non-crystalline HfO2 carrying 6.7 OH per nm² of surface, surface Hf atom (bonded to 6 O, and to Cl of the adsorbate; 3.1 Å below the adsorbate-free surface's top heavy atom) beside the adsorbed product of the step O-H* + TaCl5 → O-TaCl4* + HCl, coverage 0.84 per nm²
functional: r2SCAN ΔSCF on r2SCAN+rVV10 geometries
remark: its lab check passed, but had no case like this; one small patch, and a learned potential made the glass; the product may have lower forms; less sure for a transition metal in a compound
ΔBE(Hf 4f7/2) vs. the substrate peak: 0.54 eV
initial-state part of BE(Hf 4f7/2) − BE(substrate Hf 4f7/2): 0.51 eV
final-state (screening) contribution to the Hf 4f7/2 binding energy shift from the substrate line: 0.03 eV